Within PBE+D3(BJ), AlVSe2S2 [P2/m] (2 + 2 superlattice) is found to have a mean bond length at the Se site for 3-fold coordination of 2.533 angstrom and a mean bond length at the S site for 3-fold coordination of 2.336 angstrom.